First-principles data

According to PBE0-D3(BJ)//ωB97X-D3(BJ), gas-phase dissociative attachment (e + RuI2(CO)3 → CO + RuI2(CO)2⁻) (remark: not checked against measurements) has an Eth (thermochemical, 0 K) of -1.78 eV.
At the ωB97M-V//ωB97X-D3(BJ) level, the gas-phase ion-pair dissociation e⁻ + IrO2I2 → IrO2I⁺ + I⁻ + e⁻ (remark: not checked against measurements) shows an Eth (thermochemical, 0 K) of 7.28 eV.
According to r2SCAN-D4//ωB97X-D3(BJ), the gas-phase ion-pair dissociation e⁻ + NbCl4 → NbCl3⁺ + Cl⁻ + e⁻ (remark: not checked against measurements) has an Eth (thermochemical, 0 K) of 8.54 eV.
According to r2SCAN-D4//ωB97X-D3(BJ), the gas-phase dissociative electron attachment e⁻ + InMeBr2 → InMeBr⁻ + Br (remark: not checked against measurements) has an Eth (thermochemical, 0 K) of 1.36 eV.
At the PBE0-D3(BJ)//ωB97X-D3(BJ) level, the gas-phase dissociative ionization e⁻ + InMe(nPr) → In(nPr)⁺ + CH3 + 2 e⁻ (remark: not checked against measurements) shows an Eth (thermochemical, 0 K) of 7.93 eV.
According to r2SCAN-D4//ωB97X-D3(BJ), the gas-phase ion-pair formation e⁻ + SeH(OMe) → Se(OMe)⁺ + H⁻ + e⁻ (remark: not checked against measurements) has an Eth (thermochemical, 0 K) of 10.86 eV.
At the CCSD(T)//ωB97X-D3(BJ) level, the reaction W(CO)3(g) + e⁻ → W(CO)2(g) + CO⁺(g) + 2e⁻ (remark: not checked against measurements) shows an Eth (thermochemical, 0 K) of 16.77 eV.
At the ωB97M-V//ωB97X-D3(BJ) level, gas-phase dissociative attachment (e + SnCl3(OSiH3) → SiH3O⁻ + SnCl3) (remark: not checked against measurements) shows an Eth (thermochemical, 0 K) of 0.60 eV.
At the PBE0-D3(BJ)//ωB97X-D3(BJ) level, the gas-phase ion-pair formation e⁻ + GeF(NH2)3 → GeF(NH2)2⁺ + NH2⁻ + e⁻ (remark: not checked against measurements) shows an Eth (thermochemical, 0 K) of 10.24 eV.
According to PBE0-D3(BJ)//ωB97X-D3(BJ), the gas-phase dissociative ionization e⁻ + AlHPh → AlPh + H⁺ + 2 e⁻ (remark: not checked against measurements) has an Eth (thermochemical, 0 K) of 15.64 eV.
At the CCSD(T)//ωB97X-D3(BJ) level, e + HfClBr → Cl + HfBr+ + 2e (dissociative ionization, gas phase) (remark: not checked against measurements) shows an Eth (thermochemical, 0 K) of 12.20 eV.
According to r2SCAN-D4//ωB97X-D3(BJ), the gas-phase ion-pair formation e⁻ + Hf(NH2)3(NMe2) → Hf(NH2)3⁺ + NMe2⁻ + e⁻ (remark: not checked against measurements) has an Eth (thermochemical, 0 K) of 9.22 eV.